Simulation summary

ZrSnO4 (space group I-4m2), electrons by HSE06+SOC → Seebeck coefficient at 900 K (doping 1e+18 per cm³) -545 μV/K, Seebeck coefficient at 900 K (doping 1e+19 per cm³) -348 μV/K, Seebeck coefficient at 900 K (doping 1e+20 per cm³) -165 μV/K
SrSn2As2 (space group R-3m, #166), holes by r²SCAN+SOC (remark: The undoped crystal's own electrons and holes change the coefficient by 10 μV/K or more up to 10¹⁹ per cm³ at 300 K, up to 10²⁰ at 600 K and up to 10²⁰ at 900 K, and the second set's often at heavier doping and lower temperature too. Those values, of which some even have their sign reversed, hang on the gap, and on giving electrons and holes the same relaxation time. r2SCAN usually makes a gap too narrow. HSE06 gives these bands a gap of 0.03 eV) → Seebeck coefficient at 900 K (doping 1e+18 per cm³) -69 μV/K, Seebeck coefficient at 900 K (doping 1e+19 per cm³) -53 μV/K, Seebeck coefficient at 900 K (doping 1e+20 per cm³) 82 μV/K
LaAlTe2 (space group Pm, #6), electrons as charge carriers by r²SCAN+SOC (remark: The undoped crystal's own electrons and holes change the coefficient by 10 μV/K or more up to 10¹⁸ per cm³ at 600 K and up to 10¹⁹ at 900 K, and the second set's often at heavier doping and lower temperature too. Those values, of which some even have their sign reversed, hang on the gap, and on giving electrons and holes the same relaxation time. r2SCAN usually makes a gap too narrow. HSE06 gives these bands a gap of 0.56 eV) → Seebeck coefficient at 900 K (doping 1e+18 per cm³) 28 μV/K, Seebeck coefficient at 900 K (doping 1e+19 per cm³) -327 μV/K, Seebeck coefficient at 900 K (doping 1e+20 per cm³) -273 μV/K, Seebeck coefficient at 900 K (doping 1e+21 per cm³) -126 μV/K
Ga2P3O9F3 (space group P63/m), holes by r²SCAN+SOC (remark: The holes are so heavy that they may hop rather than move in bands, which the calculation assumes) → Seebeck coefficient at 900 K (doping 1e+18 per cm³) 908 μV/K, Seebeck coefficient at 900 K (doping 1e+19 per cm³) 710 μV/K, Seebeck coefficient at 900 K (doping 1e+20 per cm³) 512 μV/K, Seebeck coefficient at 900 K (doping 1e+21 per cm³) 314 μV/K
Sr3Pt2O6 (space group C2/c), holes by HSE06+SOC (remark: The holes are so heavy that they may hop rather than move in bands, which the calculation assumes) → Seebeck coefficient at 900 K (doping 1e+18 per cm³) 814 μV/K, Seebeck coefficient at 900 K (doping 1e+19 per cm³) 615 μV/K, Seebeck coefficient at 900 K (doping 1e+20 per cm³) 417 μV/K, Seebeck coefficient at 900 K (doping 1e+21 per cm³) 220 μV/K
LaInOSe2 (space group P4/nmm), holes by r²SCAN+SOC (remark: The undoped crystal's own electrons and holes change the coefficient by 10 μV/K or more up to 10¹⁸ per cm³ at 900 K, and the second set's often at heavier doping and lower temperature too. Those values hang on the gap, and on giving electrons and holes the same relaxation time. r2SCAN usually makes a gap too narrow. HSE06 gives these bands a gap of 1.59 eV) → Seebeck coefficient at 900 K (doping 1e+18 per cm³) 579 μV/K, Seebeck coefficient at 900 K (doping 1e+19 per cm³) 467 μV/K, Seebeck coefficient at 900 K (doping 1e+20 per cm³) 280 μV/K, Seebeck coefficient at 900 K (doping 1e+21 per cm³) 137 μV/K
SrBiCuOSe2 (space group P21/m, #11), electrons as charge carriers by HSE06+SOC → Seebeck coefficient at 900 K (doping 1e+18 per cm³) -636 μV/K, Seebeck coefficient at 900 K (doping 1e+19 per cm³) -440 μV/K, Seebeck coefficient at 900 K (doping 1e+20 per cm³) -241 μV/K, Seebeck coefficient at 900 K (doping 1e+21 per cm³) -52 μV/K
Sr2Zn(OH)6 (space group P21/c), electrons by r²SCAN+SOC → Seebeck coefficient at 900 K (doping 1e+18 per cm³) -523 μV/K, Seebeck coefficient at 900 K (doping 1e+19 per cm³) -326 μV/K, Seebeck coefficient at 900 K (doping 1e+20 per cm³) -147 μV/K
RuAsP (space group Pmn21, #31), holes by r²SCAN+SOC (remark: The undoped crystal's own electrons and holes change the coefficient by 10 μV/K or more up to 10¹⁸ per cm³ at 600 K and up to 10¹⁹ at 900 K, and the second set's often at heavier doping and lower temperature too. Those values hang on the gap, and on giving electrons and holes the same relaxation time. r2SCAN usually makes a gap too narrow. HSE06 gives these bands a gap of 0.98 eV) → Seebeck coefficient at 900 K (doping 1e+18 per cm³) 76 μV/K, Seebeck coefficient at 900 K (doping 1e+19 per cm³) 326 μV/K, Seebeck coefficient at 900 K (doping 1e+20 per cm³) 374 μV/K, Seebeck coefficient at 900 K (doping 1e+21 per cm³) 205 μV/K
HoScO3 (space group Pnma), electrons by r²SCAN+SOC → Seebeck coefficient at 900 K (doping 1e+18 per cm³) -867 μV/K, Seebeck coefficient at 900 K (doping 1e+19 per cm³) -669 μV/K, Seebeck coefficient at 900 K (doping 1e+20 per cm³) -471 μV/K, Seebeck coefficient at 900 K (doping 1e+21 per cm³) -274 μV/K
YSc3O6 (space group P21/m, #11), electrons as charge carriers by r²SCAN+SOC → Seebeck coefficient at 900 K (doping 1e+18 per cm³) -642 μV/K, Seebeck coefficient at 900 K (doping 1e+19 per cm³) -444 μV/K, Seebeck coefficient at 900 K (doping 1e+20 per cm³) -248 μV/K, Seebeck coefficient at 900 K (doping 1e+21 per cm³) -74 μV/K
SrMgGe (space group Pnma, #62), electrons as charge carriers by HSE06+SOC → Seebeck coefficient at 900 K (doping 1e+18 per cm³) -98 μV/K, Seebeck coefficient at 900 K (doping 1e+19 per cm³) -233 μV/K, Seebeck coefficient at 900 K (doping 1e+20 per cm³) -272 μV/K, Seebeck coefficient at 900 K (doping 1e+21 per cm³) -136 μV/K